Relaxed structures from a DFT study of interstitial H in amorphous In-W oxide (In:W = 5:1)

They can include metastable forms and reference structures, such as a clean host or a free molecule. Learned potentials proposed many of the starting structures, and made any amorphous part.

A periodic cell (HIn50O105W10, charge +1), relaxed in r2SCAN:
166
Lattice="13.1291 0 0 0 13.1291 0 0 0 13.1291" pbc="T T T"
O 8.759 2.703 0.004
O 8.092 5.924 0.139
O 10.749 6.676 0.058
In 9.365 8.297 0.299
In 3.592 9.55 0.337
O 3.204 1.163 0.496
O 0.323 12.052 0.529
In 9.168 11.642 0.915
O 5.379 5.116 1.143
W 12.753 3.731 1.294
O 12.938 5.487 1.274
O 5.474 9.482 1.297
O 12.132 1.468 1.392
In 12.244 7.511 1.441
O 3.17 11.433 1.36
In 9.916 1.714 1.502
O 1.475 3.24 1.488
O 10.854 3.779 1.541
O 5.93 1.903 1.576
O 8.051 0.306 1.721
O 7.965 8.019 1.802
In 7.127 6.088 1.983
O 2.401 8.707 2.095
O 10.708 8.697 2.108
O 7.919 10.54 2.255
In 3.493 0.756 2.424
O 10.595 11.945 2.463
W 6.657 9.251 2.552
In 12.492 12.894 2.578
In 5.472 3.635 2.661
O 2.274 5.866 2.715
In 1.794 10.789 2.694
O 5.224 12.788 2.891
W 6.751 0.561 2.973
O 7.548 4.326 2.963
O 6.068 7.501 3.177
O 0.163 7.795 3.218
O 1.68 13.072 3.191
O 12.991 3.558 3.322
O 3.663 2.575 3.421
W 1.991 7.461 3.445
In 1.983 3.849 3.547
In 11.003 10.128 3.533
O 13.015 11.029 3.502
O 9.698 1.98 3.563
O 6.574 2.023 4.003
O 5.918 10.09 4.016
O 4.844 4.861 4.161
H 1.699 13.035 4.188
O 7.606 12.742 4.326
In 11.514 2.749 4.506
O 3.535 7.581 4.495
O 2.104 9.759 4.53
O 11.789 0.556 4.606
O 8.234 8.763 4.642
In 8.248 3.334 4.701
In 5.444 6.707 4.969
O 9.679 11.109 5.011
In 9.682 0.162 5.076
In 7.525 10.796 5.145
O 1.243 6.819 5.153
O 10.313 6.944 5.204
O 7.614 6.159 5.416
O 11.919 9.294 5.444
O 10.14 4.083 5.478
O 2.459 4.008 5.634
In 0.551 10.557 5.638
In 4.548 3.448 5.671
In 12.433 7.284 5.81
W 8.785 7.577 5.839
In 3.746 9.47 5.785
O 1.675 12.662 5.784
O 4.243 1.32 6.12
O 8.806 1.761 6.056
O 4.001 11.591 6.053
O 12.752 2.529 6.194
O 5.485 8.495 6.218
O 6.584 3.451 6.268
O 12.233 5.277 6.432
In 13.027 0.518 6.466
In 2.706 6.117 6.567
O 4.777 5.584 6.729
O 12.375 11.692 6.735
W 3.295 13.099 6.788
In 10.578 10.604 6.871
O 9.498 8.769 7.107
O 7.221 10.65 7.146
W 10.673 4.731 7.219
O 2.752 8.133 7.153
In 1.088 3.379 7.312
In 6.847 5.327 7.373
O 9.649 12.602 7.363
O 1.889 1.316 7.594
O 7.667 7.314 7.572
O 1.358 10.256 7.646
In 7.575 2.131 7.668
O 8.754 4.291 7.7
O 0.134 7.774 7.781
O 1.559 5.207 7.973
O 10.35 6.326 7.963
In 6.328 8.989 8.009
O 11.262 3.579 8.445
O 6.727 0.446 8.453
O 3.789 12.726 8.454
O 12.514 0.449 8.579
W 1.498 8.591 8.6
In 7.971 11.896 8.645
O 11.085 10.406 8.847
In 10.514 0.709 8.951
O 6.416 4.044 8.963
In 12.918 11.328 8.97
In 9.231 7.85 9.141
O 3.397 9.42 9.263
O 8.908 2.079 9.444
In 1.194 1.066 9.648
O 0.794 3.115 9.6
O 3.666 4.521 9.589
O 2.234 7.226 9.739
O 4.773 2.121 9.793
O 8.295 9.816 9.817
In 8.6 4.152 9.899
O 6.049 8.352 9.899
O 6.234 11.27 9.894
O 1.427 12.179 9.863
O 8.279 6.204 9.982
O 0.573 9.403 10.005
In 1.662 5.18 10.071
In 3.252 11.219 10.102
In 5.619 0.23 10.25
O 9.347 12.496 10.203
W 5.095 3.784 10.307
In 12.028 3.524 10.579
O 12.801 5.526 10.556
In 4.096 7.921 10.609
O 10.497 8.331 10.704
In 10.218 10.54 10.771
O 11.243 1.527 10.925
O 5.068 5.974 11.13
O 10.23 4.386 11.168
W 6.774 9.987 11.247
O 12.085 11.607 11.185
O 6.913 4.03 11.347
O 3.959 12.704 11.297
In 11.942 7.106 11.415
In 9.033 1.113 11.49
In 7.025 6.446 11.543
O 6.964 0.972 11.665
O 1.154 1.102 11.809
O 5.035 9.812 11.778
O 4.569 3.362 12.116
O 2.213 4.733 12.119
O 7.576 8.452 12.069
In 0.232 10.27 12.13
O 2.293 10.529 12.062
In 12.232 0.319 12.443
O 7.476 11.123 12.385
O 3.514 7.655 12.626
In 2.278 2.74 12.669
O 12.778 3.361 12.666
O 12.968 8.365 12.79
O 10.005 10.178 12.83
In 2.384 12.589 12.767
In 6.572 2.601 12.879
In 3.912 5.63 12.923
O 10.112 0.177 13.081
In 9.724 4.696 13.123

A periodic cell (HIn50O105W10, charge +1), relaxed in HSE06:
166
Lattice="13.1291 0 0 0 13.1291 0 0 0 13.1291" pbc="T T T"
O 8.76 2.673 0.005
O 10.715 6.7 0.044
O 8.054 5.864 0.162
In 9.358 8.323 0.344
In 3.595 9.543 0.318
O 3.191 1.154 0.508
O 0.323 12.093 0.513
In 9.197 11.638 0.911
O 5.32 5.175 1.201
W 12.741 3.726 1.277
O 12.911 5.475 1.265
O 5.46 9.43 1.321
O 3.153 11.38 1.33
O 12.129 1.473 1.407
In 12.238 7.502 1.435
In 9.925 1.715 1.484
O 1.447 3.232 1.482
O 10.847 3.777 1.521
O 5.939 1.918 1.579
O 8.04 0.288 1.72
O 7.975 7.981 1.821
In 7.114 6.073 2.001
O 2.435 8.684 2.132
O 10.735 8.712 2.108
O 7.936 10.489 2.178
In 3.5 0.806 2.434
W 6.672 9.237 2.54
O 10.616 11.923 2.463
In 12.51 12.87 2.53
In 5.465 3.646 2.649
O 2.271 5.854 2.731
In 1.848 10.778 2.727
O 5.208 12.803 2.86
W 6.746 0.539 2.962
O 7.547 4.312 2.967
O 6.111 7.504 3.215
O 0.183 7.775 3.193
O 1.736 13.054 3.194
O 12.977 3.566 3.316
O 3.65 2.624 3.387
W 1.995 7.444 3.449
O 9.709 1.964 3.534
In 1.954 3.85 3.544
In 11.041 10.124 3.538
O 13.051 11.037 3.472
O 6.576 1.988 3.993
O 5.993 10.101 3.991
O 4.936 4.854 4.191
H 1.728 13.032 4.186
O 7.594 12.702 4.293
In 11.523 2.708 4.468
O 3.513 7.553 4.524
O 11.792 0.551 4.593
O 2.102 9.768 4.556
In 8.223 3.293 4.671
O 8.243 8.732 4.772
In 9.687 0.143 5.013
In 5.451 6.731 4.985
O 9.69 11.112 5.005
O 10.374 7.03 5.112
O 1.228 6.822 5.158
In 7.551 10.772 5.177
O 11.946 9.327 5.43
O 10.137 4.032 5.46
O 7.694 6.139 5.471
O 2.461 4.011 5.615
In 0.55 10.591 5.635
In 4.553 3.475 5.687
In 12.442 7.315 5.798
In 3.691 9.472 5.846
O 1.651 12.697 5.789
W 8.876 7.541 5.909
O 8.806 1.725 5.991
O 4.199 1.331 6.092
O 3.948 11.603 6.067
O 12.727 2.551 6.194
O 5.44 8.525 6.214
O 6.568 3.4 6.314
In 13.005 0.54 6.464
O 12.184 5.33 6.481
In 2.703 6.12 6.561
O 4.775 5.598 6.712
O 12.373 11.714 6.722
W 3.271 13.123 6.784
In 10.58 10.631 6.873
W 10.622 4.714 7.146
O 9.535 8.793 7.15
O 2.744 8.118 7.184
O 7.21 10.648 7.163
In 1.089 3.38 7.301
In 6.867 5.316 7.337
O 9.622 12.598 7.375
O 1.875 1.339 7.598
In 7.649 2.072 7.639
O 7.639 7.339 7.603
O 1.344 10.235 7.633
O 8.704 4.178 7.726
O 10.063 6.341 7.654
O 0.132 7.776 7.793
O 1.595 5.184 7.974
In 6.32 8.977 7.987
O 3.783 12.764 8.437
O 6.761 0.436 8.459
O 11.215 3.689 8.458
O 12.498 0.464 8.563
W 1.486 8.583 8.616
In 7.969 11.875 8.663
O 11.09 10.504 8.844
In 12.939 11.331 8.949
In 10.51 0.637 8.982
O 6.356 4.331 9.05
In 9.19 7.867 9.151
O 3.359 9.433 9.29
O 8.928 2.048 9.46
In 1.153 1.089 9.644
O 0.744 3.126 9.582
O 3.613 4.478 9.698
O 2.225 7.226 9.741
O 4.937 2.177 9.789
O 8.301 9.811 9.837
O 1.423 12.208 9.817
In 8.592 4.134 9.898
O 6.027 8.378 9.883
O 6.25 11.274 9.921
O 0.571 9.406 9.998
In 1.631 5.182 10.081
O 8.395 6.203 10.066
In 3.231 11.248 10.082
O 9.343 12.473 10.229
In 5.641 0.236 10.252
W 5.111 3.838 10.343
In 12.008 3.524 10.576
O 12.782 5.532 10.585
In 4.095 7.932 10.608
O 10.575 8.351 10.59
In 10.239 10.527 10.765
O 11.265 1.504 10.924
O 10.209 4.317 11.189
O 5.09 5.993 11.175
W 6.778 9.974 11.25
O 12.099 11.595 11.2
O 3.961 12.716 11.27
O 6.94 3.991 11.361
In 11.925 7.119 11.426
In 9.043 1.104 11.496
In 7.055 6.432 11.55
O 6.984 0.927 11.681
O 1.181 1.119 11.794
O 5.053 9.792 11.797
O 2.286 10.554 12.046
O 4.593 3.371 12.147
O 2.218 4.726 12.139
O 7.588 8.435 12.062
In 0.243 10.266 12.123
In 12.244 0.313 12.426
O 7.467 11.09 12.389
O 3.477 7.663 12.604
In 2.3 2.742 12.678
O 12.755 3.36 12.665
O 12.947 8.378 12.792
O 9.996 10.168 12.815
In 2.398 12.592 12.764
In 6.579 2.553 12.867
In 3.901 5.65 12.93
O 10.126 0.172 13.087
In 9.701 4.686 13.119

A periodic cell (HIn50O105W10, net moment 1 μB), relaxed in r2SCAN:
166
Lattice="13.1291 0 0 0 13.1291 0 0 0 13.1291" pbc="T T T"
O 10.775 6.67 0.034
O 8.134 5.913 0.157
In 9.387 8.292 0.265
In 3.568 9.525 0.363
O 3.259 1.162 0.538
O 0.314 12.055 0.453
In 9.201 11.648 0.927
O 5.586 5.072 1.019
W 12.733 3.707 1.285
O 12.933 5.466 1.278
O 5.502 9.449 1.26
O 12.123 1.477 1.393
In 12.252 7.499 1.434
O 3.187 11.369 1.354
In 9.918 1.692 1.504
O 1.445 3.196 1.481
H 3.752 4.76 1.481
O 6.011 1.94 1.558
O 10.836 3.777 1.557
O 8.037 0.275 1.709
O 8.017 8.017 1.81
In 7.254 6.086 2.049
O 10.718 8.7 2.089
O 2.458 8.706 2.173
O 7.933 10.53 2.231
In 3.315 0.781 2.522
W 6.674 9.241 2.525
O 10.648 11.976 2.455
In 5.508 3.636 2.641
In 12.59 12.917 2.62
O 2.193 5.89 2.801
In 1.868 10.9 2.822
W 6.71 0.571 2.94
O 5.156 12.857 2.862
O 7.601 4.303 2.979
O 6.08 7.483 3.148
O 1.578 13.021 3.101
O 0.147 7.834 3.21
O 12.972 3.557 3.321
O 3.664 2.615 3.437
In 1.951 3.861 3.538
W 1.95 7.506 3.5
In 11.022 10.138 3.512
O 13.008 10.974 3.537
O 9.694 1.953 3.567
O 6.55 2.021 4
O 5.927 10.079 3.976
O 4.894 4.865 4.13
O 7.569 12.742 4.298
In 11.523 2.731 4.519
O 11.782 0.553 4.63
O 3.5 7.526 4.602
O 8.241 8.763 4.638
O 2.106 9.727 4.584
In 8.255 3.294 4.713
In 9.674 0.151 5.045
In 5.435 6.719 4.954
O 9.664 11.105 4.987
In 7.506 10.805 5.125
O 1.178 6.892 5.213
O 10.282 6.885 5.259
O 7.584 6.166 5.395
O 10.142 4.048 5.486
O 11.877 9.27 5.481
In 4.535 3.41 5.605
O 2.465 4.036 5.608
In 0.517 10.532 5.652
W 8.757 7.57 5.844
In 12.385 7.278 5.908
In 3.713 9.433 5.881
O 1.704 12.527 5.985
O 4.213 1.296 6.092
O 8.787 1.728 6.066
O 4.086 11.544 6.086
O 12.807 2.512 6.17
O 5.5 8.503 6.222
O 6.567 3.427 6.255
In 13.071 0.5 6.445
O 12.226 5.247 6.435
In 2.7 6.12 6.537
O 4.775 5.577 6.704
O 12.342 11.691 6.729
W 3.324 13.039 6.796
In 10.549 10.596 6.86
O 9.483 8.743 7.12
O 7.251 10.638 7.133
W 10.668 4.717 7.231
O 2.739 8.099 7.229
In 1.136 3.355 7.303
In 6.81 5.305 7.344
O 9.633 12.588 7.357
O 1.926 1.349 7.618
O 7.667 7.277 7.573
In 7.539 2.11 7.663
O 8.745 4.323 7.672
O 1.288 10.187 7.673
O 0.097 7.711 7.868
O 1.572 5.196 7.958
O 10.409 6.296 8.045
In 6.367 8.982 8.01
O 6.701 0.423 8.441
O 11.241 3.526 8.423
O 3.79 12.699 8.483
O 12.516 0.45 8.559
In 7.965 11.893 8.64
W 1.459 8.557 8.661
O 11.071 10.37 8.833
In 10.514 0.716 8.918
O 6.432 4.007 8.943
In 12.891 11.326 8.96
In 9.246 7.826 9.155
O 3.346 9.416 9.302
O 8.896 2.077 9.412
In 1.204 1.06 9.639
O 0.778 3.112 9.592
O 3.689 4.523 9.559
O 4.762 2.108 9.758
O 2.218 7.201 9.797
O 8.287 9.79 9.806
In 8.594 4.155 9.87
O 6.03 8.349 9.887
O 6.234 11.257 9.89
O 1.401 12.165 9.853
O 8.267 6.205 10.004
In 1.654 5.149 10.05
O 0.532 9.368 10.055
In 3.221 11.217 10.137
In 5.601 0.214 10.245
O 9.344 12.496 10.184
W 5.096 3.763 10.285
O 12.794 5.527 10.545
In 12.026 3.519 10.561
In 4.088 7.92 10.619
O 10.488 8.327 10.735
In 10.21 10.541 10.759
O 11.239 1.519 10.903
O 10.221 4.363 11.138
O 5.058 5.973 11.141
W 6.764 9.969 11.243
O 12.063 11.607 11.153
O 6.92 4.046 11.327
O 3.953 12.707 11.315
In 11.99 7.14 11.398
In 9.042 1.109 11.471
O 6.967 0.988 11.628
In 7.02 6.412 11.58
O 1.181 1.109 11.806
O 5.03 9.796 11.781
O 4.586 3.335 12.083
O 2.207 4.681 12.069
O 7.569 8.431 12.07
In 0.224 10.304 12.148
O 2.292 10.526 12.066
In 12.237 0.323 12.428
O 7.473 11.108 12.37
O 3.505 7.643 12.638
In 2.325 2.713 12.684
O 12.724 3.361 12.655
O 12.984 8.382 12.801
O 10.003 10.185 12.821
In 2.405 12.585 12.824
In 6.603 2.618 12.852
In 3.886 5.617 12.903
O 10.114 0.175 13.064
O 8.782 2.693 13.115
In 9.762 4.683 13.099

A periodic cell (HIn50O105W10, net moment 1 μB), relaxed in HSE06:
166
Lattice="13.1291 0 0 0 13.1291 0 0 0 13.1291" pbc="T T T"
O 10.628 6.706 0.072
O 7.851 5.644 0.215
In 3.572 9.494 0.329
In 9.394 8.424 0.362
O 3.222 1.159 0.508
O 0.324 12.043 0.464
In 9.206 11.689 0.95
O 12.9 5.487 1.23
W 12.735 3.732 1.261
O 5.48 9.325 1.315
O 3.174 11.301 1.304
O 12.165 1.509 1.391
In 9.983 1.734 1.423
O 5.017 5.382 1.441
In 12.23 7.506 1.447
O 5.987 1.965 1.523
O 1.439 3.235 1.489
O 10.838 3.804 1.485
O 7.963 0.251 1.629
O 8.067 7.937 1.864
O 2.417 8.665 2.137
O 10.763 8.782 2.095
O 7.951 10.429 2.114
H 4.554 5.847 2.155
In 7.321 6.05 2.163
In 3.282 0.834 2.495
W 6.697 9.194 2.534
O 10.538 12.1 2.621
In 12.64 12.945 2.588
In 5.495 3.568 2.695
O 2.301 5.876 2.736
In 1.866 10.892 2.784
O 5.094 12.846 2.757
W 6.659 0.508 2.866
O 7.569 4.226 2.973
O 1.612 13 3.077
O 6.137 7.442 3.206
O 0.157 7.728 3.22
O 12.958 3.624 3.31
O 3.635 2.659 3.382
O 9.733 1.975 3.454
W 1.985 7.47 3.462
O 12.998 11 3.478
In 1.93 3.886 3.555
In 11.038 10.15 3.571
O 6.004 10.079 3.949
O 6.525 1.931 3.961
O 4.977 4.855 4.173
O 7.523 12.633 4.151
In 11.552 2.714 4.484
O 3.524 7.546 4.522
O 2.08 9.73 4.548
In 9.735 0.068 4.585
O 11.854 0.587 4.561
In 8.232 3.159 4.67
O 8.208 8.736 4.775
In 5.452 6.742 5.016
O 9.641 11.092 5.019
O 10.343 7.027 5.107
O 1.235 6.82 5.176
In 7.5 10.791 5.213
O 7.678 6.139 5.44
O 10.111 3.969 5.469
O 11.92 9.31 5.455
O 2.481 4.018 5.614
In 0.52 10.589 5.622
In 4.561 3.442 5.676
In 12.441 7.317 5.784
O 8.836 1.52 5.871
W 8.853 7.548 5.909
In 3.644 9.453 5.883
O 1.66 12.578 5.995
O 4.174 1.306 6.055
O 4.015 11.565 6.061
O 12.759 2.545 6.202
O 5.427 8.529 6.207
O 6.605 3.321 6.282
In 13.022 0.525 6.447
O 12.157 5.325 6.427
In 2.704 6.087 6.558
O 4.788 5.552 6.697
O 12.328 11.713 6.705
W 3.298 13.068 6.783
In 10.53 10.66 6.904
W 10.621 4.708 7.131
O 2.756 8.067 7.203
O 9.499 8.787 7.159
O 7.156 10.63 7.19
In 1.142 3.334 7.312
In 6.889 5.253 7.285
O 9.569 12.513 7.527
O 1.938 1.371 7.634
In 7.752 1.938 7.566
O 7.619 7.301 7.594
O 1.322 10.165 7.611
O 8.699 4.126 7.709
O 10.04 6.321 7.651
O 0.123 7.715 7.813
O 1.578 5.164 7.965
In 6.293 8.939 7.996
O 3.819 12.735 8.445
O 6.739 0.415 8.464
O 11.219 3.711 8.452
O 12.521 0.444 8.554
W 1.469 8.541 8.621
In 7.941 11.84 8.716
O 11.124 10.412 8.847
In 12.947 11.305 8.926
In 10.534 0.562 9.008
O 6.271 4.364 9.01
In 9.175 7.856 9.156
O 3.379 9.414 9.266
O 8.954 2.007 9.426
In 1.176 1.066 9.632
O 0.733 3.11 9.595
O 3.593 4.505 9.747
O 2.232 7.196 9.749
O 1.437 12.178 9.772
O 4.895 2.193 9.933
In 8.61 4.098 9.866
O 6.048 8.341 9.902
O 8.292 9.793 9.858
O 0.583 9.37 10.002
O 6.227 11.245 9.954
In 1.581 5.164 10.059
O 8.402 6.178 10.073
In 3.224 11.22 10.086
In 5.613 0.227 10.24
W 5.119 3.885 10.347
O 9.339 12.436 10.298
In 12 3.5 10.572
O 12.741 5.529 10.571
In 4.093 7.933 10.601
O 10.523 8.336 10.638
In 10.26 10.52 10.764
O 11.269 1.485 10.921
O 10.206 4.319 11.178
O 5.117 6.004 11.181
O 12.119 11.58 11.156
O 6.974 3.956 11.285
W 6.777 9.953 11.267
O 3.963 12.682 11.281
In 11.882 7.093 11.447
In 9.055 1.075 11.487
In 7.081 6.449 11.564
O 6.989 0.892 11.656
O 1.186 1.076 11.783
O 5.06 9.727 11.819
O 2.296 10.517 12.022
O 2.135 4.666 12.106
O 7.624 8.421 12.108
In 0.247 10.265 12.143
O 4.651 3.537 12.25
In 12.272 0.282 12.408
O 7.447 11.068 12.409
O 3.433 7.629 12.586
In 2.258 2.698 12.684
O 12.765 3.36 12.652
In 6.614 2.539 12.802
In 3.813 5.607 12.815
O 12.906 8.365 12.791
O 10.029 10.25 12.838
In 2.434 12.557 12.798
O 10.163 0.169 13.093
O 8.779 2.65 13.086
In 9.657 4.692 13.096

A periodic cell (HIn50O105W10, charge -1), relaxed in r2SCAN:
166
Lattice="13.1291 0 0 0 13.1291 0 0 0 13.1291" pbc="T T T"
O 10.963 6.664 0.007
O 8.421 6.065 0.179
In 9.443 8.216 0.188
In 3.521 9.482 0.349
O 0.313 12.053 0.465
O 3.304 1.128 0.57
O 5.83 5.381 0.837
In 9.143 11.656 0.911
W 12.748 3.699 1.296
H 3.631 4.276 1.274
O 13.031 5.445 1.306
O 5.452 9.418 1.26
O 12.091 1.461 1.398
O 3.165 11.319 1.362
In 9.9 1.7 1.516
O 1.395 3.071 1.516
In 12.332 7.503 1.45
O 6.019 2.085 1.594
O 10.858 3.795 1.615
O 8.006 0.37 1.714
O 8.047 8.123 1.771
In 7.409 6.145 2.047
O 2.261 8.684 2.118
O 10.759 8.676 2.073
O 7.871 10.611 2.244
In 5.327 3.903 2.367
O 10.606 11.972 2.44
W 6.658 9.264 2.503
In 3.257 0.795 2.561
In 12.543 12.914 2.636
O 2.229 5.865 2.791
In 1.803 10.873 2.794
O 5.135 12.932 2.845
W 6.671 0.674 2.951
O 7.548 4.339 2.969
O 1.536 12.998 3.105
O 6.176 7.506 3.17
O 0.089 7.694 3.343
O 12.961 3.583 3.359
O 3.63 2.617 3.465
W 1.961 7.468 3.503
In 10.971 10.132 3.497
O 12.96 10.968 3.535
O 9.671 1.979 3.577
In 1.926 3.862 3.577
O 5.906 10.095 3.962
O 6.469 2.07 4.057
O 4.883 4.887 4.087
O 7.54 12.787 4.28
In 11.502 2.753 4.542
O 3.564 7.62 4.452
O 11.744 0.565 4.64
O 2.062 9.716 4.572
In 8.207 3.341 4.697
O 8.269 8.788 4.674
In 5.455 6.728 4.932
In 9.628 0.177 5.05
O 9.645 11.128 4.988
In 7.483 10.836 5.095
O 1.295 6.823 5.233
O 10.275 6.884 5.305
In 4.599 3.272 5.411
O 7.59 6.18 5.42
O 10.117 4.061 5.498
O 11.855 9.27 5.468
O 2.539 3.996 5.64
In 0.494 10.53 5.654
In 12.442 7.277 5.767
In 3.709 9.416 5.831
W 8.757 7.588 5.884
O 1.675 12.515 5.989
O 4.213 1.222 6.069
O 8.746 1.761 6.057
O 12.858 2.504 6.148
O 4.048 11.509 6.081
O 5.521 8.542 6.176
O 6.534 3.453 6.273
In 13.043 0.488 6.441
O 12.2 5.289 6.404
In 2.749 6.066 6.622
O 4.813 5.699 6.702
O 12.318 11.68 6.734
W 3.305 13.004 6.81
In 10.52 10.593 6.865
O 7.264 10.659 7.116
W 10.664 4.757 7.233
O 2.763 8.095 7.206
O 9.477 8.744 7.173
In 1.204 3.298 7.307
In 6.785 5.318 7.36
O 9.623 12.606 7.354
O 7.659 7.282 7.609
O 1.954 1.302 7.655
In 7.538 2.143 7.68
O 8.733 4.347 7.68
O 1.271 10.183 7.686
O 0.133 7.699 7.781
O 1.544 5.155 7.971
In 6.351 9.004 7.978
O 10.396 6.29 8.123
O 11.261 3.541 8.386
O 6.711 0.446 8.457
O 3.808 12.653 8.485
O 12.521 0.44 8.559
W 1.456 8.535 8.643
In 7.95 11.899 8.649
O 11.053 10.385 8.845
In 10.515 0.711 8.914
O 6.452 3.998 8.964
In 12.883 11.31 8.964
In 9.181 7.799 9.234
O 3.289 9.389 9.336
O 8.92 2.1 9.416
O 3.703 4.494 9.52
O 0.787 3.077 9.592
In 1.202 1.031 9.679
O 4.788 2.106 9.771
O 2.226 7.159 9.753
O 5.977 8.403 9.845
O 8.276 9.783 9.831
In 8.595 4.199 9.87
O 6.226 11.266 9.895
O 1.399 12.132 9.869
In 1.68 5.11 10.068
O 8.183 6.22 10.114
O 0.468 9.271 10.053
In 3.246 11.201 10.151
O 9.343 12.499 10.181
In 5.616 0.212 10.265
W 5.104 3.769 10.298
In 12.046 3.528 10.531
O 12.823 5.54 10.532
In 4.087 7.862 10.616
O 10.47 8.313 10.798
In 10.193 10.542 10.772
O 11.264 1.515 10.898
O 10.249 4.366 11.095
O 5.041 5.927 11.14
W 6.733 9.93 11.25
O 12.054 11.611 11.159
O 3.944 12.719 11.315
O 6.959 4.036 11.355
In 12.104 7.215 11.358
In 9.075 1.13 11.459
O 7.003 0.966 11.647
O 1.199 1.115 11.845
In 6.981 6.278 11.793
O 4.987 9.789 11.773
O 4.648 3.3 12.09
O 2.245 4.644 12.058
O 7.494 8.393 12.061
O 2.285 10.532 12.06
In 0.223 10.33 12.152
O 7.44 11.082 12.375
In 12.235 0.334 12.453
O 3.484 7.596 12.641
In 2.405 2.711 12.742
O 12.654 3.385 12.662
O 13.065 8.413 12.826
O 9.969 10.174 12.829
In 2.417 12.576 12.842
In 6.668 2.597 12.86
In 3.908 5.579 13.013
O 10.097 0.169 13.063
O 8.847 2.728 13.095
In 9.92 4.696 13.072

A periodic cell (HIn50O105W10, charge -1), relaxed in HSE06:
166
Lattice="13.1291 0 0 0 13.1291 0 0 0 13.1291" pbc="T T T"
O 8.382 6.037 0.199
In 9.412 8.226 0.236
In 3.544 9.49 0.34
O 0.32 12.073 0.436
O 3.271 1.135 0.566
O 5.787 5.381 0.888
In 9.19 11.643 0.913
W 12.728 3.698 1.289
H 3.598 4.285 1.263
O 12.981 5.438 1.303
O 5.458 9.422 1.281
O 3.149 11.31 1.345
O 12.089 1.457 1.403
In 12.306 7.5 1.419
In 9.906 1.7 1.506
O 1.375 3.093 1.506
O 6.035 2.089 1.594
O 10.842 3.788 1.582
O 8.016 0.362 1.722
O 8.044 8.089 1.804
In 7.373 6.131 2.062
O 10.763 8.68 2.081
O 2.4 8.675 2.168
O 7.892 10.577 2.184
In 5.312 3.89 2.364
O 10.652 11.938 2.427
W 6.671 9.266 2.503
In 3.268 0.813 2.551
In 12.567 12.91 2.624
O 2.21 5.877 2.817
In 1.852 10.885 2.825
O 5.139 12.948 2.826
W 6.681 0.662 2.943
O 7.559 4.342 2.988
O 1.56 13 3.089
O 6.169 7.525 3.183
O 0.141 7.762 3.241
O 12.949 3.571 3.344
O 3.62 2.63 3.451
W 1.955 7.482 3.504
In 11.021 10.124 3.499
O 12.996 10.973 3.532
O 9.689 1.974 3.564
In 1.913 3.867 3.551
O 6.495 2.044 4.045
O 5.965 10.115 3.954
O 4.921 4.874 4.088
O 7.548 12.768 4.261
In 11.508 2.744 4.536
O 11.741 0.566 4.636
O 3.515 7.565 4.553
O 2.076 9.73 4.586
In 8.211 3.32 4.681
O 8.278 8.786 4.714
In 5.443 6.737 4.928
In 9.634 0.176 5.033
O 9.665 11.133 4.982
In 7.511 10.84 5.115
O 1.22 6.871 5.229
O 10.274 6.893 5.311
In 4.583 3.295 5.417
O 7.587 6.199 5.439
O 10.119 4.035 5.503
O 11.875 9.261 5.471
O 2.524 4.014 5.603
In 0.497 10.529 5.657
In 12.416 7.28 5.881
W 8.766 7.585 5.903
In 3.68 9.413 5.879
O 8.736 1.745 6.029
O 1.655 12.538 6.003
O 4.179 1.232 6.056
O 12.859 2.502 6.144
O 4.005 11.518 6.089
O 5.494 8.555 6.189
O 6.517 3.422 6.288
In 13.023 0.49 6.439
O 12.181 5.28 6.436
In 2.731 6.093 6.567
O 4.8 5.696 6.679
O 12.318 11.681 6.715
W 3.285 13.02 6.806
In 10.522 10.605 6.862
O 7.272 10.655 7.123
W 10.641 4.733 7.229
O 2.743 8.092 7.236
O 9.487 8.746 7.18
In 1.206 3.308 7.284
In 6.771 5.305 7.332
O 9.613 12.605 7.358
O 7.661 7.279 7.616
O 1.951 1.326 7.66
In 7.557 2.118 7.663
O 8.715 4.316 7.678
O 1.253 10.163 7.68
O 0.127 7.688 7.852
O 1.603 5.141 7.957
In 6.367 8.993 7.966
O 10.348 6.272 8.081
O 11.234 3.547 8.394
O 6.728 0.442 8.465
O 12.501 0.442 8.545
O 3.793 12.669 8.468
W 1.461 8.534 8.673
In 7.952 11.895 8.654
O 11.056 10.438 8.833
In 10.505 0.681 8.928
In 12.892 11.311 8.948
O 6.442 4.105 8.998
In 9.182 7.794 9.232
O 8.919 2.087 9.413
O 3.269 9.399 9.361
O 0.753 3.092 9.575
O 3.693 4.468 9.583
In 1.168 1.053 9.663
O 4.878 2.125 9.785
O 2.225 7.165 9.771
O 5.963 8.418 9.828
O 8.282 9.768 9.834
O 1.386 12.16 9.839
In 8.584 4.19 9.865
O 6.25 11.268 9.904
In 1.669 5.112 10.058
O 8.24 6.216 10.144
O 0.496 9.305 10.054
In 3.214 11.224 10.133
O 9.343 12.487 10.187
In 5.634 0.207 10.275
W 5.121 3.785 10.322
In 12.036 3.527 10.538
O 12.82 5.537 10.552
In 4.092 7.874 10.626
O 10.529 8.331 10.707
In 10.207 10.525 10.761
O 11.266 1.501 10.901
O 10.233 4.329 11.104
O 5.06 5.942 11.164
W 6.745 9.922 11.241
O 12.057 11.593 11.168
O 3.954 12.708 11.3
O 6.972 4.03 11.37
In 12.078 7.202 11.362
In 9.08 1.118 11.463
O 7.017 0.951 11.654
O 1.208 1.127 11.821
In 7.002 6.285 11.776
O 5.014 9.769 11.78
O 2.254 4.64 12.046
O 4.667 3.304 12.101
O 7.509 8.386 12.054
In 0.236 10.33 12.148
O 2.288 10.547 12.056
In 12.238 0.322 12.439
O 7.435 11.061 12.36
O 3.482 7.607 12.636
In 2.39 2.722 12.742
O 12.651 3.383 12.667
O 13.039 8.417 12.808
O 9.952 10.151 12.811
In 2.422 12.582 12.832
In 6.672 2.576 12.855
In 3.903 5.589 13.01
O 10.105 0.163 13.067
O 8.844 2.703 13.092
In 9.879 4.689 13.064
O 10.912 6.686 13.118
